Computed values

MnLu2O4 (space group Pbca, No. 61) by r2SCAN+U → largest atom-resolved magnetic moment 4.17 μB, magnetization 0.00 T, lowest energy among non-FM spin configurations, referenced to FM -23 meV per magnetic atom
Sn2SeS (space group P21/m, No. 11) by r2SCAN+rVV10 → magnetic moment per atom 0.00 Bohr magnetons per atom
Mo2NiO7 (space group C2, No. 5) by r2SCAN+U+rVV10 → cell volume per atom 12.8 Å^3/atom
zinc-blende MnTe by r2SCAN meta-GGA → calculated band gap 2.02 eV [experiment: MnTe (zincblende, F-43m): band gap 3.2 eV (film, s-p bandgap, MBE epilayer, optical reflectance)]